Calculations on monoclinic Ti$_2$WS$_2$Se$_4$ (Cm) with PBEsol yield a calculated band gap of 0.00 eV.

Calculations on NiCo2Sn2 (P3m1) with r²SCAN yield a density of states within about 0.2 eV of the Fermi level of 0.913 states/eV per atom, a Drude plasma energy (mean over directions) of 3.622 eV, a Drude plasma energy (in the basal plane) of 4.010 eV, a Drude plasma energy (along c) of 2.683 eV, a resistivity times mean free path, ρλ (mean over directions) of 12.28 10⁻¹⁶ Ω m² and a resistivity times mean free path, ρλ (in the basal plane) of 10.03 10⁻¹⁶ Ω m².

With r²SCAN, we obtain for cubic InZr$_3$N (Pm-3m) a density of 7.291 g/cm³, a mean distance to the nearest neighbour of 2.441 Å, a lattice constant a of 4.509 Å and a mean distance from the Zr site to its 2 nearest neighbours of 2.254 Å.

Calculations on graphite (carbon) (P6$_3$/mmc) (ε_[1-100] = -1%, uniaxial) with vdW-DF3-opt1 yield a lowest optical phonon at the zone centre (negative if imaginary) of 48.24 cm⁻¹.

With r²SCAN, we obtain for rhombohedral Cr$_2$Ge$_2$STe$_3$ (R3m) a lowest optical phonon at the zone centre (negative if imaginary) of -68.98 cm⁻¹.

With vdW-DF3-opt2, we obtain for In2ZrN2 (R-3m) a volume of 17.7 Å³ per atom.

With HSE06, we obtain for trigonal Zn$_2$MgF$_6$ (P-31m) (at 8 GPa) a calculated smallest direct gap of 7.679 eV.

Calculations on tetragonal In$_2$Cu$_2$Pd$_2$TiZr (P-4m2) with HSE06 yield a density of states within about 0.2 eV of the Fermi level of 0.322 states/eV per atom, a shear modulus (Hill average) of 47.43 GPa, a Young's modulus (Hill average) of 127.8 GPa, an elastic constant C11 of 228.8 GPa, an elastic constant C12 of 62.91 GPa and an elastic constant C13 of 124.6 GPa.

With HSE06, we obtain for orthorhombic Ir$_2$EuGe$_2$ (Fmmm) a calculated band gap of 0.00 eV.

Calculations on tetragonal B$_2$CSe (I-42d) (in the B$_2$CS lattice) with r²SCAN (remark: doubtful) yield a mean electronic relative permittivity of 8.130 and a long-wavelength refractive index (mean over directions) of 2.851.

Calculations on rhombohedral YLiK$_2$I$_6$ (R3) with PBEsol yield a lowest optical phonon at the zone centre (negative if imaginary) of 23.47 cm⁻¹, a mean electronic relative permittivity of 3.895, a long-wavelength refractive index (mean over directions) of 1.974 and a birefringence (extraordinary less ordinary index) of 0.015.

With HSE06, we obtain for cubic Cu$_4$PtAg (F-43m) a calculated band gap of 0.00 eV.